formula & case & functional & remark & NQCC C_Q for Ga-71 [MHz] & asymmetry η$_{Q}$ of the quadrupole coupling tensor \\
\hline
a-Ga$_{2}$O$_{3}$ & Ga atom (with a share of the trapped electrons; neighbours O at 1.88, 1.92 and 1.93 Å; nearest metal Ga at 2.78 Å; 1.42 Å from the defect) at an O vacancy (charge 0; the missing O was bonded to 3 Ga; nearest metals Ga at 1.4 Å, Ga at 1.7 Å, Ga at 2.5 Å, Ga at 3.3 Å and Ga at 3.4 Å) & LAK on r²SCAN geometries & such values missed their lab check; a learned potential made the glass & -24.2 & 0.20 \\